Simulation summary

We ran PBEsol on HSE06 geometries on interstitial O next to interstitial O in monoclinic ZrO2 (P21/c) (charge +1, spin 1/2, about C1 symmetry, nucleus: Zr with 8 O at 2.10 to 2.28 Å, 2.22 Å from the atom with the most spin) (remark: the isotropic part is numerically unsure by about 3 MHz; the isotropic part lacks core polarization) and found that its isotropic ⁹¹Zr HFCC is 6.28 MHz.